Computed values

Calculations on a Cl atom (bonded to Ta; accepting an H bond from N; one of 4 alike) of intact adsorbed TaCl5 on β-Si3N4(0001) (6.0 NH2/nm², 6.0 NH/nm²) (surface coverage 0.67 nm⁻²) with r2SCAN ΔSCF on r2SCAN+rVV10 geometries (remark: not checked against measurements; a bond of the surface opens) yield a core-level Cl 2p3/2 binding-energy shift (relative to Cl bonded to Ta in gaseous TaCl5, a mean over 5 such atoms) of -3.96 eV, an initial-state part of the Cl 2p3/2 shift (relative to Cl bonded to Ta in gaseous TaCl5, a mean over 5 such atoms) of -2.98 eV and a final-state (screening) part of the Cl 2p3/2 shift (relative to Cl bonded to Ta in gaseous TaCl5, a mean over 5 such atoms) of -0.98 eV.
With DD-r2SCAN, we obtain for a Ni dopant on a B site in zincblende BAs (total magnetization (μB): 3 for q = 0, 2 for q = -1) (remark: the carrier changes its orbital on the way; from an extrapolated curve; such barriers missed their lab check, and real ones can be far lower) a classical capture barrier from the configuration-coordinate curves (electron capture at charge 0) of 1.77 eV and a classical capture barrier from the configuration-coordinate curves (hole capture at charge -1) of 0.60 eV.
Calculations on Rh(CH2CHCH2)(CO)2 adsorbed on Si-terminated MnP-type RhSi(011) (axes b < a < c) precovered with 3.8 N(CH3)2 per nm² (1.58 nm² surface supercell) with rev-vdW-DF2 yield a shortest bond from adsorbate Rh to surface Si of 2.42 Å, a shortest bond from adsorbate Rh to surface Rh of 2.73 Å, a shortest bond from adsorbate C to surface Si of 1.92 Å, a shortest bond from adsorbate C to surface Rh of 2.04 Å, a longest Rh-C bond length within the adsorbate of 2.32 Å and a longest C-C bond length within the adsorbate of 1.49 Å.
With r2SCAN+rVV10, we obtain for MoCl5 adsorbed on Si(100)-(2×1), with one F on each dimer atom (coverage 0.85 per nm², intact) (remark: at best metastable, as a reacted form is lower in r2SCAN+rVV10) a shortest bond from adsorbate Mo to surface F of 2.38 Å and a largest change in Mo-Cl bond length on adsorption of 0.110 Å.
Calculations on a Zn atom (bonded to 4 O; to 5 O without the defect; 2.52 Å from the defect) at an O vacancy (charge 0; the missing O was bonded to 2 In, 1 Ga and 1 Zn; nearest metals In at 2.3 Å, In at 2.4 Å, Zn at 2.5 Å, Ga at 3.0 Å and Zn at 3.2 Å) in amorphous indium gallium zinc oxide with an atomic ratio of In:Ga:Zn = 2:1:3 with r2SCAN (remark: not checked against measurements; a learned potential made the glass; with the core hole its sign may differ) yield an initial-state Zn 1s binding-energy shift (relative to its element's mean in the defect-free film) of -0.02 eV and an initial-state Zn 1s binding-energy shift (relative to the same atom without the defect) of -0.16 eV.
With RPBE on rescaled rev-vdW-DF2 geometries, we obtain for Zr_Cu in Cu(100) (site depth 1.8 Å) (remark: the same calculation in rev-vdW-DF2 missed its lab check on pure metals) a substitution energy (Zr taken from solid Zr, Cu returned to solid Cu) of 0.17 eV and a segregation energy (from the like site 5.4 Å deep, negative if this site is favored) of -0.12 eV.
Calculations on an In atom (bonded to 5 O at 2.02 to 2.44 Å) in amorphous indium gallium zinc oxide with an atomic ratio of In:Ga:Zn = 3:2:1 (defect-free quenched configuration #4) with HSE06 on r2SCAN geometries (remark: such values missed their lab check, which had only other elements; a learned potential made the glass) yield a quadrupole coupling C_Q of ¹¹⁵In of -141 MHz.
With LDA on r2SCAN+rVV10 geometries, we obtain for a shorted FeCAP made of (001)-oriented Pca21 Hf0.5Zr0.5O2 and (100)-oriented, oxygen-terminated IrO2 electrodes (8 cation planes thick, ordered alloy, rutile IrO2 strained to fit the film, abrupt single-domain model, polarization counted from cubic fluorite, with 1 O removed for each outermost cation at its top interface, polarized away from the top interface) (remark: not checked against measurements; an electrode reconstructed; the reference film became distorted at an interface) a shift of the top interface's electron barrier from the stoichiometric interface's of -1.07 eV.
With HSE06 on r2SCAN geometries, we obtain for an O atom (bonded to 4 Zn; 2.64 Å from the defect) at interstitial H (charge -1; as H on metal; nearest metals Zn at 1.7 Å, Zn at 1.7 Å, Zn at 2.1 Å, Zn at 2.6 Å and In at 3.1 Å) in amorphous indium zinc oxide with an atomic In:Zn ratio of 1:5 (remark: such values missed their lab check; a learned potential made the glass; usually not the lowest form at this charge) a quadrupole coupling C_Q of ¹⁷O of -1.37 MHz.
With HSE06 on r2SCAN geometries, we obtain for an extra Ir atom in organosilicate glass (SiCOH) with one methyl group to each Si (charge state 0, averaged over the lowest-energy site in each cell) (remark: not checked against measurements; the glass is a bond-switching model) a solution energy (against a free Ir atom) of -2.58 eV.
Calculations on ZrCl4 on clean 4H-SiC(11-20) (adsorbed as the whole molecule, 0.93 per square nanometre) with rev-vdW-DF2//r2SCAN+rVV10 (remark: the same calculation in r2SCAN+rVV10 missed its lab check) yield an adsorption energy (negative if bound) of -2.81 eV.
With rev-vdW-DF2//r2SCAN+rVV10, we obtain for the reaction Ni* + F* + HCOOH(g) → Ni(HCOO)* + HF(g) at a top Ni atom (originally bonded to 5 F) on (110) facet of NiF2 (surface unit cell of 1.20 nm²) (remark: not checked against measurements) a reaction energy of the ligand's uptake of -0.70 eV.
Calculations on a capacitor at V = 0 (film: wurtzite ZnO (0001), both electrodes: ZrN (111) with N termination) (8-cation-layer monodomain film, abrupt interfaces, NaCl-type ZrN strained to match) with RPBE on r2SCAN+rVV10 geometries (remark: the same calculation in HSE06 missed its lab check; carriers spilled into the film in r2SCAN+rVV10, so barriers and fields reflect a pinned band edge, not the interface) yield an electron barrier (interface that the polarization points away from) of 1.10 eV, an electron barrier (interface that the polarization points toward) of -0.13 eV, a hole barrier (interface that the polarization points away from) of -0.18 eV and a hole barrier (interface that the polarization points toward) of 1.05 eV.
With rev-vdW-DF2, we obtain for NiCl/I-covered δ-Ni2Si(100) (b < a < c, Ni-terminated, 5.7 I/nm²) (1.05 nm² surface supercell) a net Bader charge on the adsorbate of -0.36 e, a work function change on adsorption of -0.02 eV and a highest harmonic wavenumber of the adsorbate of 248 cm-1.
With PBEsol ΔSCF on r2SCAN+rVV10 geometries, we obtain for a C atom (in C8H13Pt; bonded to 3 C and Pt) of reacted Pt(MeCp)Me3 (split into C8H13Pt (on Ge) and CH3 (on Ge)) on bare Ge(100), with buckled dimers (p(2×2)) (coverage 0.78 per nm²) (remark: its lab check passed, but had no case like this; other products may be lower) a core-level C 1s binding energy (from the vacuum level of the adsorbate-free surface, calibrated to one measured line) of 289.88 eV.
Calculations on V at the coincidence interface of Cu(111) with N-terminated TiN(111) (most stable site, one solute atom per 0.66 nm², matched at 4:3 surface cells, rotated by 30°, TiN strained by -2.4% and -2.4%) with r2SCAN (remark: an idealized interface, with no sites tried inside the TiN; the two sides sheared, so it depends on the coverage) yield a shortest V-N distance from the solute of 1.88 Å, a shortest V-Cu distance from the solute of 2.53 Å, a Bader charge of the V solute of 1.49 e, a Hirshfeld magnetic moment of the V solute of 0.85 μB and a Voronoi volume of the V solute of 10.5 Å³.
Calculations on polar Pca2₁ HfO2 containing Mg on 6.25% of cation sites together with compensating O-site vacancies on 3.12% of O sites ((111) film, 0% biaxial strain, Hf30Mg2O62 SQS cell, homogeneous polarization switching via the tetragonal phase) with HSE06 on r2SCAN+rVV10 geometries (remark: not checked against measurements; the tetragonal structure is distorted) yield a switching barrier of 45.3 meV per formula unit.
Calculations on Si at the Σ3 (110) twist grain boundary in bcc W (substituting for W, 1.17 solute atoms per nm²) with r2SCAN yield a shortest Si-W distance of 2.65 Å, a Bader charge of the Si solute of -0.44 e and an expansion normal to the boundary, relative to the clean one of -0.03 Å.
Calculations on NH3* → NH2* + H* on Rh(100) with optB88-vdW//rev-vdW-DF2 (remark: the same calculation in rev-vdW-DF2 missed its lab check) yield an activation barrier from the adsorbed reactant of 1.03 eV and an energy of the transition state relative to the gas-phase reactant of -0.14 eV.
Calculations on gaseous CF3Br (name: bromotrifluoromethane) with binary-encounter-Bethe (BEB) theory on G0W0 levels//ωB97X-D3(BJ) (remark: not checked against measurements) yield an electron energy at the peak of the ionization cross section of 94 eV.
Calculations on the first-order saddle point on the gas-phase protolysis pathway from RuOF4 + HCOOH to RuO(HCOO)F3 + HF (on the singlet surface) with ωB97X-V yield a Ru-F distance (breaking bond) of 2.76 Å, a Ru-F Mayer bond order (breaking bond) of 0.17, a H-O distance (breaking bond) of 1.61 Å, a H-O Mayer bond order (breaking bond) of 0.12, a Ru-O distance (forming bond) of 1.94 Å and a Ru-O Mayer bond order (forming bond) of 0.77.
With PBEsol, we obtain for Mg-doped rock-salt SrO (4 Mg replacing Sr in 16 formula units) (space group P1, single quasi-random configuration, relaxed stress-free cell, referred to pseudocubic axes a ≤ b ≤ c) (remark: the same calculation in r2SCAN+rVV10 missed its lab check) a soft-mode frequency along a of 61 cm-1, a soft-mode frequency along b of 228 cm-1, a soft-mode frequency along c of 164 cm-1, a soft-mode share of the ionic permittivity along a of 0.34, a soft-mode share of the ionic permittivity along b of 0.11 and a soft-mode share of the ionic permittivity along c of 0.09.
With rev-vdW-DF2, we obtain for solid Zr2(C12H22N2Si2)2(NMe2)4 (crystalline molecular solid, C2/c symmetry, primitive-cell Z = 2) a density of 1.346 g/cm³ and a lattice constant along the unique axis of 10.118 Å.
With LAK on r2SCAN+rVV10 geometries, we obtain for HfS2 (P-3m1) with P on 5.56% of the S sites (1.7×10²¹ cm⁻³) (layered bulk, periodic dopants (q = 0), undoped r2SCAN+rVV10 cell, w/o SOC) (remark: not checked against measurements; the valence band edge is ill-defined) a calculated mean energy of the minority-spin P p level in the gap (above the valence band edge) of 0.020 eV, a calculated bottom of the minority-spin P p level in the gap (above the valence band edge) of -0.49 eV, a calculated top of the minority-spin P p level in the gap (above the valence band edge) of 0.58 eV, a filling of the minority-spin P p level in the gap of 60 % and a share on P of the minority-spin P p level in the gap of 31 %.
With TASK on r2SCAN+rVV10 geometries, we obtain for a shorted capacitor of polar (Pca21) Hf0.5Zr0.5O2 (001) between Mo(110) electrodes (8 cation planes thick, ordered alloy, at -2% biaxial strain, bcc Mo strained to fit the film, abrupt single-domain model, polarization counted from cubic fluorite) (remark: not checked against measurements) an out-of-plane electric field in the film (negative if it opposes the polarization) of 1.5 MV/cm.
Calculations on In–O bond cleavage in In(OH)2(H2O)-OIn(OH)2(H2O) (a cluster model of In2O3) by aqueous NH2OH attacking through its O atom (pathway with the entering group first bound to the metal, at 1 M etchant with 3 more explicit waters) with ωB97M-V/C-PCM//B3LYP-D4 (remark: this method missed its lab check; in ωB97M-V/SMD it lies below a neighboring minimum, so is no barrier from that side; includes the metal's uptake of water; the metal may hold too few waters; forms with a further bridge, which can be much lower, were left out) yield a Gibbs energy of the third transition state relative to the separated reactants (In-O breaks, 25 °C) of -50.0 kJ/mol.
Calculations on a freestanding (010) thin film (t = 1.24 nm) of orthorhombic TiSi2 (space group Fddd) (a < b < c, 18 atomic layers thick, both surfaces Si-terminated and cut 0.72 Å above the next Ti layer, ordered Cl adlayer of 4.9 atoms/nm² on the top surface, transport along [100] at 300 K) with RPBE on rescaled r2SCAN geometries (remark: not checked against measurements) yield a ballistic conductance per width of 7.23 G₀/nm, a ballistic conductance per cross-sectional area of 0.449 ×10¹⁵ S/m², a ratio to the bulk's ballistic conductance per area of 0.679, a ratio to the bulk's conductivity (at the same constant relaxation time) of 0.459 and a ratio to the clean film's ballistic conductance (along the same crystal direction) of 0.784.
Calculations on the aqueous cleavage of the Si-O bond of Si-OH at a corner of the cube Si8O12, whose other corners bear H (a cluster model of SiO2) by water (+3 explicit H2O, pure H2O, associative) with LC-ωPBE-D3(BJ)/SMD//B3LYP-D4 (remark: this method missed its lab check; in ωB97M-V/SMD it lies below a neighboring minimum, so is no barrier from that side) yield a Gibbs energy of the second transition state relative to the separated reactants (2 H transfers, 25 °C) of 86.7 kJ/mol and a Gibbs energy of the third transition state relative to the separated reactants (2 H transfers, 25 °C) of 84.5 kJ/mol.
Calculations on the reaction OCFO* → CO2* + F* on Ir(100) with RPBE//rev-vdW-DF2 (remark: not checked against measurements) yield a reaction energy (each species adsorbed separately) of 0.51 eV.
Calculations on a surface Ni atom (bonded to 5 Si, and to Cl and Nb of the adsorbate; 0.3 Å above the adsorbate-free surface's top heavy atom) beside reacted NbCl5 (split into Cl3Nb (on Ni and Si), Cl (on Si) and Cl (on Ni and Si)) on bare Pnma-NiSi(010) (shortest cell edge along b) (surface coverage 0.89 nm⁻²) with r2SCAN ΔSCF on r2SCAN+rVV10 geometries (remark: its lab check passed, but had no case like this; the thin slab distorts; the surface is metastable, as it has a lower form; its calibration, in a metal, may not carry over; other products may be lower) yield a core-level Ni 2p3/2 binding energy (from the Fermi level, calibrated to one measured line) of 852.80 eV.
With HSE06, we obtain for an In-site vacancy near the interface of Al2O3 atop In-terminated InP(001) (9.4 Å into the InP from interface 2, the lower cation-terminated (001) face of InP against Al2O3, at a site bonded to 4 P) (remark: one site in one model; a metastable level; the defect moves or rebonds away from this site; this method missed its lab check) a transition level above valence band of amorphous Al2O3 (0/-1) of 2.53 eV, a transition level below conduction band of amorphous Al2O3 (0/-1) of 2.91 eV, a transition level above valence band of InP (-1/-2) of 0.84 eV, a transition level below conduction band of InP (-1/-2) of 0.48 eV, a transition level above valence band of amorphous Al2O3 (-1/-2) of 2.06 eV and a transition level below conduction band of amorphous Al2O3 (-1/-2) of 3.37 eV.
Calculations on P bound to a monovacancy in cubic Al (space group Fm-3m) (P coordinated by 12 Al, vacancy formation energy included, P from PH3 releasing H2) with PBEsol on rescaled r2SCAN geometries (remark: not checked against measurements) yield a solution energy (without zero-point energy) of 0.35 eV and a solution energy (with zero-point energy from r2SCAN) of 0.13 eV.